GeWO4 in Cmmm was studied in HSE06, where its calculated band gap equals 1.34 eV.

Within r2SCAN+rVV10, Li₂ZnGeSe₂S₂ in #7 is found to have a density of 3.64 g/cm³, an energy above competing phases of 0 meV/atom and a cohesive energy of 3.53 eV/atom.

wolframite-type ScNbO₄ in #13 was studied in r²SCAN, where its density equals 4.80 g/cm³, its energy above competing phases equals -54 meV/atom and its cohesive energy equals 7.00 eV/atom.

Mg₁₁Ga₁₈S₃₆ in #1 was studied in r²SCAN, where its energy above competing phases equals 50 meV/atom.

CuNbF₈ in #12 was studied in HSE06, where its calculated band gap equals 3.85 eV.

As₁₅Te₂S₁₆Br₁₅(100) surface in #1 was studied in r2SCAN+rVV10 (remark: may be polar), where its surface energy equals 0.21 J/m2.

Within an optimally tuned hybrid, LiAl₂O₂N in #36 is found to have a calculated band gap of 7.04 eV.

Within r²SCAN, Ni₂CuSi in #123 is found to have a shear modulus of 58 GPa and a Young's modulus of 158 GPa.

Within r²SCAN, type-VII clathrate SrB₃C₃ is found to have a formation energy of 0.03 eV/atom.

NaBiTe₂ in #227 was studied in HSE06, where its calculated band gap equals 1.77 eV.

Within r²SCAN, V₃O in #129 is found to have a volume of 11.5 Å³/atom.

La₃ScSb₅ in #193 (elements: metals) was studied in r2SCAN+rVV10, where its energy of the cheapest swap of two unlike atoms equals 2.44 eV.

A V(Nb) (q = 0) center in Na₃Ca₂NbO₆ in #70 was studied in PBEsol, where its change of the net moment by a vacancy equals 1 μB.

Within r2SCANh, Mg₁₄NiSn₁₆SiP₃₂ in #1 is found to have a formation energy of -0.37 eV/atom.

Within HSE06, Sc₂Te₂Se in #166 is found to have a calculated band gap of 0.95 eV.

Within DD-RSH-CAM with spin-orbit coupling, LiBa₄Lu₃H₆O₆ in #229 is found to have a calculated band gap of 5.28 eV.

ordered Mg₀.₅Zn₀.₅O in #10 was studied in r²SCAN, where its depth of the self-trapped hole's level equals 1.44 eV and its hole self-trapping energy equals 0.42 eV.

BaMg₂Sb₂ in #164 was studied in HSE06, where its calculated band gap equals 1.37 eV.

Within HSE06, Ba₅Bi₃O in #140 is found to have a calculated band gap of 0.44 eV.

The (311) surface of Ni20GaGe2B6 in Fm-3m (no spin) was studied in r²SCAN, where its surface energy equals 2.44 J/m2.

Within r²SCAN, Co₂RhPt in #63 is found to have a magnetic moment of 1.39 μB/atom.

Within PBEsol, CeCoGa in #12 is found to have a bulk modulus of 98 GPa.

Within r²SCAN, interstitial H in orthorhombic PtSi in Pnma (remark: in a cell of 16 atoms) is found to have a binding energy of one added H atom of -1.37 eV and a volume that one added H atom takes up of 7.3 Å³.

KBaPdTaO₆(101) surface in #58 was studied in r2SCAN+rVV10, where its surface energy equals 1.54 J/m2.